Compound	Space group	Theory	N(E) within ~0.4 eV of EF [states/eV per atom]
Mg1 Rh1 Y2	P4/mmm, No. 123	DFT-PBEsol	0.792